Within AM05, CdCu2Se3SnTe in No. 38 (remark: doubtful: it includes the strain energy of another functional's geometry) is found to have a heat of formation of -0.21 eV/atom.

Within optB88-vdW, La4Sn3 in No. 148 is found to have a heat of formation of -0.74 eV/atom.

AgAl6CoRu2 in No. 38 was studied in r2SCAN+rVV10, where its heat of formation equals -0.44 eV/atom.

Within OFR2, Pd7Ta in No. 225 is found to have a heat of formation of -0.26 eV/atom.

Sr4Ag4AsPBi2 in P3m1 was studied in DFT (PBEsol), where its heat of formation equals -0.66 eV/atom.

Within r2SCAN meta-GGA, ClFeO2 in No. 12 is found to have a heat of formation of -0.84 eV/atom.

Within DFT (PBEsol), YScCS in P63mc is found to have a heat of formation of -1.35 eV/atom.

Sb2SnSr2 in No. 71 was studied in BLYP (remark: doubtful: it includes the strain energy of another functional's geometry), where its heat of formation equals -0.77 eV/atom.

AlBa2Zn7 in No. 115 was studied in HSE06 hybrid DFT, where its heat of formation equals -0.17 eV/atom.

MoNbTe6Ti in No. 156 was studied in rev-vdW-DF2, where its heat of formation equals -0.39 eV/atom.

molybdenum dioxide in No. 205 was studied in BLYP (remark: doubtful: it includes the strain energy of another functional's geometry), where its heat of formation equals -1.85 eV/atom. In the lab, MoO2 (monoclinic, P21/c) shows a formation enthalpy of -590 kJ/mol, or -2.04 eV/atom (298 K).

Sc2HfN3 in P-3m1 was studied in RPA@r2SCAN, where its heat of formation equals -2.03 eV/atom.

Ta3W13 in No. 38 was studied in OFR2 (remark: doubtful: it includes the strain energy of another functional's geometry), where its heat of formation equals -0.06 eV/atom.

Within HSE06 hybrid DFT, MoSnO2 in P3m1 (remark: doubtful: it includes the strain energy of another functional's geometry) is found to have a heat of formation of -1.03 eV/atom.

Ge2HfNiPd2 in No. 115 was studied in HSE06 hybrid DFT (remark: doubtful: it includes the strain energy of another functional's geometry), where its heat of formation equals -0.38 eV/atom.

B2Ba2MnO6 in No. 12 (magnetic ordering: ferromagnetic) was studied in MS1, where its heat of formation equals -2.67 eV/atom.